First-principles data

r²SCAN+rVV10 run on Zr5As2Te4 (R-3m, #166) finished: formation energy = -1.17 eV/atom
r2SCAN run on PrNiSb2 (P4/nmm) finished: formation energy = -0.81 eV/atom